Computed values

Task: estimate the LAK on r²SCAN geometries result for an O atom (bonded to 2 In, 1 Ga and 1 Zn; 3.92 Å from the defect) at interstitial H (charge -1; as a hydroxyl; nearest metals Ga at 2.2 Å, Ga at 2.3 Å, Ga at 2.6 Å, Zn at 2.7 Å and Ga at 2.8 Å) in amorphous InGaZnO4 generated with a cooling rate of 270 K/ps (remark: such values missed their lab check; a learned potential made the glass; metals trap two of the electrons, and in HSE06 such forms are almost never as stable as charge +1; includes a lasting rearrangement of the glass).
Answer: ¹⁷O C_Q -1.86 MHz